Computed values

DFT (r2SCAN) gives intermetallic CrCo7 [P-6m2] (remark: doubtful) a formation energy of 0.1 eV per atom. PET-OMat-S (machine-learned potential) gives Hg2GaBi5 [Cm] a formation energy of 0.1 eV per atom.